Computed values

Q: What does r2SCAN+rVV10//rev-vdW-DF2 give for an adlayer of Cp on Si/Ti-terminated Ti5Si3(0001) (1.44 nm² of surface per periodic cell) (remark: not checked against measurements; the surface itself rearranges; run without spin, with rev-vdW-DF2's change with spin added; the program warned about an electronic state)?
A: The mean reaction energy per adsorbate for forming the adlayer from CH4(g) and H2(g), at 2.8 nm⁻² is 5.13 eV.

Task: estimate the r2SCAN-D4//ωB97X-D3(BJ) result for the reactant complex of the gas-phase reaction Hf(CH3O)3Cp + SiH(OSiH3)3 → HfH(CH3O)3 + Si(OSiH3)3(cyclo[CHCHCHCHCH]) (singlet; second reactant: a molecular model of a hydride; surface modeled: silica) (remark: not checked against measurements).
Answer: H − H(separated reactants) at 298 K -47.4 kJ/mol

Q: What does r2SCAN give for an O atom (bonded to 1 In, 1 Ga and 1 Zn; 2.93 Å from the defect) at an O vacancy with one H 2.3 Å away (charge -1; as H on metal; the missing O was bonded to 1 In and 2 Ga; the metals nearest to the vacant site are Ga at 1.7 Å, In at 1.7 Å, Ga at 2.2 Å, Zn at 3.2 Å and In at 3.2 Å) in amorphous In-Ga-Zn-O (In:Ga:Zn = 2:1:1) (remark: not checked against measurements; a learned potential made the glass; it may ionize in a larger cell; metals trap two of the electrons, and in HSE06 such forms are almost never as stable as charge +1; without the cell's charged background, about 0.2 eV higher per unit of positive charge; with the core hole its sign may differ)?
A: The initial-state O 1s core-level shift (CLS) from the mean O binding energy in the defect-free film is 0.06 eV and the initial-state O 1s core-level binding energy shift relative to the same atom in the defect-free structure is -0.07 eV.

Q: What does r2SCAN on r2SCAN+rVV10 geometries give for an F atom (bonded to Mo, and to La of the surface) of intact adsorbed MoF6 on clean h-La2O3(0001) surface (surface coverage 0.83 nm⁻²) (remark: partly dissociated, with a bond stretched by over 18%; at best metastable, as a reacted form is lower; a bond of the surface opens; a little less sure, as it converged slowly)?
A: The Bader charge on core-ionised F, counting the hole's positive charge is 0.03 e and the increase in the adsorbate's Bader electron population with the core hole (an overestimate of the charge transfer) is 0.24.

Task: estimate the LDA result for antipolar orthorhombic (Pbca) Hf0.5Zr0.5O2 with Se on 1.56% of the anion sites (fully relaxed, single Hf16Zr16O63Se SQS) (remark: not checked against measurements).
Answer: computed E_g (counting any defect levels) 2.77 eV

Q: What does r2SCAN+rVV10 give for the reaction Al-O + HCl → Al-Cl + H-O of one molecule with one Al-O bond in Al2SiO5 glass (lowest located in a site search for this bond type) (remark: this method missed its lab check on reaction energies; a learned potential made the glass; the search is unsure in glasses with a metal; the attacked bond doesn't fully break)?
A: The energy of reaction from the separated gas molecule and glass, negative when energetically favored is -1.19 eV.

Q: What does DD-PBE0 on HSE06 geometries give for Li on Ga's site next to O on N's site in wurtzite GaN [P63mc] (charge +1, spin 1, about C1 symmetry, nucleus: Ga with 4 N at 1.93 to 1.95 Å, 1.95 Å from the atom with the most spin, the 3rd highest in isotropic coupling's size of 3 such)?
A: The C_Q(⁶⁹Ga) is 12.9 MHz and the atomic spin population (Voronoi partitioning) is -0.003 electrons.

Q: What does harmonic transition-state theory on r2SCAN+rVV10//rev-vdW-DF2 give for the reaction Rh(hfac)(CO)2* → Rh(hfac)(CO)* + CO* on Rh(100) (hfac: hexafluoroacetylacetonate) (remark: the same calculation in rev-vdW-DF2 missed its lab check on barriers)?
A: The base-10 logarithm of the forward reaction rate constant in s⁻¹ at 200 °C is 10.8, the base-10 logarithm of the forward reaction rate constant in s⁻¹ at 300 °C is 11.2, the base-10 logarithm of the forward reaction rate constant in s⁻¹ at 400 °C is 11.5, the log10 k_b (s⁻¹ per site, unit coverages) at 300 °C is 10.0 and the log₁₀ of the surface reaction probability per collision from the gas phase at 300 °C is 0.0.